Computed values

With GGA-PBEsol, we obtain for the band of the bend of OH bonded to Si (the higher in wavenumber of 2 such; one mode per cell) at the reacting site after the step O-HfI3* + NH3 → O-HfI2(NH2)* + HI (earlier: HfI4 binds at O-H and loses I as HI) on α-cristobalite SiO2(101) slab bearing 4.9 single silanols (≡Si-OH) per square nanometer of surface (1.6 nm² cell) (remark: not checked against measurements; another conformer than in r2SCAN+rVV10; the product may have lower forms) an absolute IR intensity A per cell (E-field perpendicular to the surface) of 12 km/mol. With r²SCAN+rVV10, we obtain for the band of the bend of SiH bonded to two Cl and Si (the higher in wavenumber of 2 such; one mode per cell) at the reacting site after the step SiHCl3(g) → SiHCl2* + Cl* (at two bonded surface atoms (bare Si and bare Si)) on otherwise H-terminated Si(110) (1.3 nm² cell) (remark: not checked against measurements; the product may have lower forms) an absolute IR intensity A per cell (E-field perpendicular to the surface) of 0.9 km/mol. Calculations on the band of the N-C stretch of CH2 bonded to C and N (mixed with the N-C stretch of CH3 bonded to N; the higher in wavenumber of 2 such; one mode per cell) at the reacting site before the step N-Hf(NH2)(NEtMe)2* + NH3 → N-Hf(NH2)2(NEtMe)* + HNEtMe (earlier: Hf(NEtMe)4 binds at N-H and loses NEtMe as HNEtMe, then NH3 replaces the grafted group's NEtMe with NH2, releasing HNEtMe) on β-phase Si3N4 (0001) surface with areal densities of 6.0 NH2/nm² and 6.0 NH/nm² (1.5 nm² cell) with GGA-PBEsol (remark: not checked against measurements) yield an absolute IR intensity A per cell (E-field perpendicular to the surface) of 13 km/mol.